DFT results

revPBE run on GeS, sheet, on the lattice of SnS (remark: doubtful) finished: orientationally averaged effective hole mass (harmonic average) = 0.410 m_0
rVV10 run on alpha-BeCl2 (Ibam), +2% biaxial strain in the (100) plane, other dimensions held finished: orientationally averaged effective hole mass (harmonic average) = 2.851 m_0, energy difference ΔE with respect to the unstrained lattice = 2.755 meV/atom, avg. in-plane stress (+ = tension) = 0.977 GPa
LDA run on TiSiO4 (Cmmm), +0.5% equibiaxial strain in (010) finished: orientationally averaged effective hole mass (harmonic average) = 1.901 m_0
LDA run on ordered Sc0.5Al0.5N (R-3m), +2% biaxial strain in (0001), no Poisson relaxation finished: orientationally averaged effective hole mass (harmonic average) = 0.442 m_0, avg. in-plane stress (+ = tension) = 11.53 GPa
PBEsol run on Al5P2As2Sb (Imm2) (remark: doubtful) finished: orientationally averaged effective hole mass (harmonic average) = 0.394 m_0
GFN1-xTB (tight binding) run on ordered W0.5Mo0.5S2 (Pmma) (remark: doubtful: it relaxed to a cell whose proportions differ from the given one's by over 8%) finished: orientationally averaged effective hole mass (harmonic average) = 0.811 m_0
LDA (VWN) run on LaYGeI2, freestanding sheet finished: orientationally averaged effective hole mass (harmonic average) = 0.489 m_0
PBE run on Zn2CdHgS4 (P-42m) finished: orientationally averaged effective hole mass (harmonic average) = 0.258 m_0
rSCAN run on CsPbI3 (I4/mcm), uniaxial [100] strain of +1.2% finished: orientationally averaged effective hole mass (harmonic average) = 0.206 m_0
PBEsol run on Ga2AlPAs2 (P3m1) finished: orientationally averaged effective hole mass (harmonic average) = 0.165 m_0, Hill-averaged shear modulus G_H = 44.35 GPa, Hill-averaged Young's modulus = 111.1 GPa, elastic modulus C11 = 141.7 GPa, elastic modulus C12 = 45.23 GPa
PBEsol run on TiSiC2 (P-4m2) finished: orientationally averaged effective hole mass (harmonic average) = 1.182 m_0, Hill-averaged shear modulus G_H = 57.24 GPa, Hill-averaged Young's modulus = 156.0 GPa, elastic modulus C11 = 357.8 GPa, elastic modulus C12 = 67.41 GPa
PBEsol run on ordered In0.2Ga0.8As (I-4m2), -2% equibiaxial strain in (110) (remark: doubtful: the gap is so narrow that the bands may be inverted) finished: orientationally averaged effective hole mass (harmonic average) = 0.042 m_0
PBE run on CaTi2O5 (Pmmn), at 10 GPa finished: orientationally averaged effective hole mass (harmonic average) = 2.089 m_0
LAK run on ordered Ge0.5Si0.5O2 (P-6m2) (remark: doubtful) finished: orientationally averaged effective hole mass (harmonic average) = 2.506 m_0
r2SCAN run on Al2Se3 (R3), +1.5% biaxial strain in the (0001) plane finished: orientationally averaged effective hole mass (harmonic average) = 1.393 m_0, energy difference ΔE with respect to the unstrained lattice = 3.427 meV/atom, avg. in-plane stress (+ = tension) = 1.438 GPa
PBE+D3 run on ordered Si0.5Ge0.5S2 (P21) finished: orientationally averaged effective hole mass (harmonic average) = 1.600 m_0
r2SCAN+rVV10 run on demicheleite-(Cl) (BiSCl) finished: orientationally averaged effective hole mass (harmonic average) = 0.693 m_0
r2SCAN run on KAuS (Cmcm) finished: orientationally averaged effective hole mass (harmonic average) = 0.907 m_0
PBE+D3(BJ) run on S (P3121) finished: orientationally averaged effective hole mass (harmonic average) = 0.797 m_0, Hill-averaged shear modulus G_H = 9.32 GPa, Hill-averaged Young's modulus = 23.45 GPa, elastic modulus C11 = 14.09 GPa, elastic modulus C12 = 4.95 GPa [measured: S (Fddd): Young's modulus 19.4 GPa; S (orthorhombic, Fddd): shear modulus 5.3 GPa (single crystal, 298 K, isotropic average)]
LDA run on Sn3S5Se (P3m1) finished: orientationally averaged effective hole mass (harmonic average) = 0.539 m_0
PBE run on HfMoO5 (Pmn21), at a pressure of 6 GPa (remark: doubtful) finished: orientationally averaged effective hole mass (harmonic average) = 3.295 m_0
PBE run on YTaO4 (P-4m2) finished: orientationally averaged effective hole mass (harmonic average) = 1.349 m_0
r2SCAN run on Cd5ZnS5Se (P2), uniaxial strain ∥ [001]: +3%, transverse dimensions constant finished: orientationally averaged effective hole mass (harmonic average) = 0.396 m_0, energy difference ΔE with respect to the unstrained lattice = 4.799 meV/atom, σ_uniaxial (tensile > 0) = 2.337 GPa
PBEsol run on calcite-type ZnCO3 finished: orientationally averaged effective hole mass (harmonic average) = 1.659 m_0